Computed values

At the PET-OMat-S (machine-learned potential) level, a neutral In vacancy in Ca5Cu2In (space group Fmmm) (32-atom cell, from the pure elements) shows an E_f of 1.61 eV.
At the DFT (PBEsol) level, the neutral niobium self-interstitial in Sr3Nb2O7 (space group #139) (24-atom cell, chemical potentials of the pure elements) shows an E_f of 8.99 eV.
At the DFT (PBEsol) level, the neutral silicon self-interstitial in Sn3Ge3Si (space group #44) (28-atom cell, chemical potentials of the pure elements) shows an E_f of 1.73 eV.
At the PET-OMAD-S (machine-learned potential) level, a neutral tin-on-indium antisite in Rh6In3B2Sn2 (space group #189) (26-atom cell, chemical potentials of the pure elements) shows an E_f of -0.36 eV.
At the PET-OMat-S (machine-learned potential) level, a neutral vanadium vacancy in VPd5Au2 (space group #139) (32-atom cell, chemical potentials of the pure elements) shows an E_f of 2.18 eV.
At the DFT (r2SCAN) level, a neutral magnesium-on-aluminum antisite (site 1 of 4) in Mg3LaAl8 (space group #143) (36-atom cell, chemical potentials of the pure elements) shows an E_f of 0.26 eV.
According to DFT (PBEsol), a neutral europium vacancy in EuZn (space group #123) (32-atom simulation cell, Zn-rich chemical potentials) has an E_f of 1.70 eV.
According to DFT (r2SCAN), a neutral Pb vacancy (site 1 of 4) in Pb4Cd3S5Te2 (space group P1) (28-atom cell, from the pure elements) (remark: doubtful: it includes the strain energy of another functional's geometry) has an E_f of 1.95 eV.
According to DFT (PBEsol), a neutral gallium vacancy (site 2 of 5) in ordered Ga0.625Al0.375P0.625As0.375 (space group #1) (32-atom cell, chemical potentials of the pure elements) has an E_f of 2.53 eV.
According to GAM, a neutral nickel vacancy in LaNi2GeN (space group #15) (30-atom cell, chemical potentials of the pure elements) (remark: doubtful: it includes the strain energy of another functional's geometry) has an E_f of 1.33 eV.
At the PET-OMat-S (machine-learned potential) level, a neutral Cu-on-Ni antisite in NiAg2Cu4 (space group I4mm) (35-atom cell, from the pure elements) shows an E_f of -0.08 eV.
According to hybrid DFT (HSE06), a neutral Zr interstitial in Zr6FeSn2 (space group P-62m) (27-atom cell, from the pure elements) (remark: doubtful: it includes the strain energy of another functional's geometry) has an E_f of 3.91 eV.